First-principles data

| formula | space group | case | functional | remark | work function [eV] |
|---|---|---|---|---|---|
| Rh6Nb7(10-11) slab | No. 166 | thickness t = 4.4 Å | r2SCAN | - | 4.09 |
| Cu5NiPt2(11-20) slab | No. 160 | thickness t = 6.6 Å | r2SCAN | - | 4.63 |
| ReWTe4 | No. 2 | 2D sheet, 1-layer-thick film | HSE06+D3(BJ) | doubtful | 4.46 |
| In4Pd(101) slab | No. 125 | thickness t = 4.3 Å | r2SCAN | - | 4.11 |
| NiMgSi(010) slab | No. 62 | thickness t = 11.9 Å | HSE06 | - | 4.52 |
| TaIr | P4/mmm | (110) surface, 8.1 Å film | mBEEF | - | 4.77 |
| Zn3Al | R-3m | (11-20) surface, 4.2 Å film | LDA | - | 4.08 |
| Ga3Ba(10-11) slab | No. 194 | thickness t = 14.5 Å | r²SCAN+D3(BJ) | - | 3.57 |
| LaRhAsF | P4/nmm | (100) surface, 12.0 Å film | r2SCAN | - | 3.53 |
| NiB(010) slab | No. 62 | thickness t = 8.9 Å | PBEsol | - | 5.43 |
| AuW(110) slab | No. 221 | thickness t = 9.0 Å | r2SCAN | - | 5.04 |
| RuW5Ta6(001) slab | No. 71 | thickness t = 13.6 Å | PBEsol | - | 4.81 |